## CaO3Tc (space group #62)
GGA-PBE results
density: 5.25 g/cm³
energy above competing phases: -22 meV/atom
cohesive energy: 5.76 eV/atom

## Ge2Mg10Sb2Te3 (space group #5)
GGA-PBE results
density: 3.42 g/cm³
energy above competing phases: 43 meV/atom
cohesive energy: 2.54 eV/atom

## As2CoFeTl (space group #129)
r²SCAN results
density: 7.71 g/cm³
cohesive energy: 3.51 eV/atom
states at Fermi level: 0.309 per eV per atom

## N2RuW (space group #160)
rev-vdW-DF2 results
density: 12.78 g/cm³
energy above competing phases: 435 meV/atom
states at Fermi level: 0.77 per eV per atom

## molybdic anhydride-II
r2SCAN+rVV10 results
density: 4.84 g/cm³
energy above competing phases: 24 meV/atom
cohesive energy: 5.71 eV/atom
measured: MoO3 (Pnma): density = 4.7 g/cm³ (298 K); MoO3 (orthorhombic, Pnma): cohesive energy = 2136 kJ/mol, or 5.535 eV per atom (atomization energy at 0 K)

## Sr3AsF3 (space group Pm-3m)
r2SCAN+rVV10 results
density: 3.56 g/cm³
energy above competing phases: 457 meV/atom
cohesive energy: 4.43 eV/atom

## K2YIO6 (space group Fm-3m)
GGA-PBE results
density: 4.51 g/cm³
energy above competing phases: -42 meV/atom
cohesive energy: 4.27 eV/atom

## CuNSr (space group #131)
r²SCAN results
density: 5.28 g/cm³
energy above competing phases: 28 meV/atom
states at Fermi level: 0.018 per eV per atom

## cubic cesium strontium chloride
r2SCAN+rVV10 results
density: 3.05 g/cm³
energy above competing phases: 36 meV/atom
cohesive energy: 4.01 eV/atom

## FeO3Rh (space group #148)
r2SCAN+U results
density: 6.57 g/cm³
energy above competing phases: 45 meV/atom

## PrSn3 (space group #221)
GGA-PBE results
density: 7.45 g/cm³
states at Fermi level: 0.66 per eV per atom

## SnY3 (space group #82)
r²SCAN results
density: 5.19 g/cm³
energy above competing phases: 57 meV/atom
cohesive energy: 4.43 eV/atom
states at Fermi level: 0.58 per eV per atom

## CrLaLi3N3 (space group #148)
r²SCAN results
density: 4.62 g/cm³
energy above competing phases: 34 meV/atom
cohesive energy: 4.20 eV/atom

## LiSc4Sn3 (space group P-6c2)
GGA-PBE results
density: 4.90 g/cm³
cohesive energy: 4.03 eV/atom
states at Fermi level: 0.67 per eV per atom

## CaN3SrV (space group #15), nonmagnetic calculation
r²SCAN results
density: 4.10 g/cm³
cohesive energy: 5.21 eV/atom

## C2ReU (space group #62)
r²SCAN results
density: 15.09 g/cm³
energy above competing phases: -4 meV/atom
cohesive energy: 7.32 eV/atom
states at Fermi level: 0.48 per eV per atom